DFT results

| Formula | Symmetry | Case | Method | Remark | Combined area of the spin-up and spin-down Fermi surfaces [Å⁻²] | Average carrier speed at the Fermi level [×10⁵ m/s] | g(E_F), electronic density of states per atom at the Fermi level [states/(eV atom)] |
|---|---|---|---|---|---|---|---|
| L12 MgAg3 | - | - | r2SCAN with spin–orbit coupling | not checked against measurements | 35.4 | 14.0 | 0.278 |
| D022 Al3Nb | I4/mmm, no. 139 | D0₂₂ phase | TASK | not checked against measurements | 3.76 | 4.66 | 0.124 |
| NiAs-type PtPb | - | - | r²SCAN | not checked against measurements | 30.0 | 9.69 | 0.489 |
| ScCu2 | I4/mmm | - | RPBE | not checked against measurements | 21.6 | 5.83 | 0.414 |